AgBi2RuO6 in R3 was studied in r2SCAN, where its energy of formation equals -1.0 eV/atom.
Rh₃Sn₄ in C2/m, monoclinic was studied in r2SCAN, where its nearest neighbours (Rh–Sn) equals 2.65 Å.
Within r²SCAN+rVV10, Hg₄TeSeS₂ in I4̄2m, tetragonal is found to have an absorption of a small sphere in water (400 to 700 nm) of 11 μm²/μm³ and an absorption of a small sphere in water (700 to 1350 nm) of 3.1 μm²/μm³.
Within r2SCAN, Y₄ZrN₅ in I4/m, tetragonal is found to have an interband ε2 (0.5 eV) of 12, an interband ε2 (0.75 eV) of 2.6, an interband ε2 (1 eV) of 1.2, an interband ε2 (1.25 eV) of 0.75, an interband ε2 (1.5 eV) of 0.44 and an interband ε2 (2 eV) of 0.16.
Within r2SCAN, Hg2CdO2(SeO4) in P-1 is found to have an elastic constant (C44) of 12.0 GPa, an elastic constant (C55) of 9.1 GPa, an elastic constant (C66) of 20.7 GPa, an elastic constant (C14) of -5.4 GPa, an elastic constant (C15) of 2.3 GPa and an elastic constant (C16) of -5.3 GPa.
Fr3LuF6 in I4/m was studied in r2SCAN, where its mean electron mass equals 0.41 m_e.
Within r2SCAN, BaCu(PO₄)F in P2₁2₁2₁, orthorhombic is found to have an elastic constant (C11) of 108 GPa, an elastic constant (C12) of 57.9 GPa, an elastic constant (C13) of 64.6 GPa, an elastic constant (C22) of 153 GPa, an elastic constant (C23) of 62.5 GPa and an elastic constant (C33) of 143 GPa.
MnNi₂InN in P4/mmm, tetragonal was studied in r2SCAN, where its nearest neighbours (Mn–N) equals 1.92 Å, its nearest neighbours (Ni–N) equals 1.97 Å and its nearest neighbours (Ni–In) equals 2.75 Å.